MnNi₄(110) slab in I4/mmm, No. 139, 5.1 Å thin film; DFT-PBEsol (remark: doubtful); DOS within ~0.2 eV of EF 2.337 states/eV per atom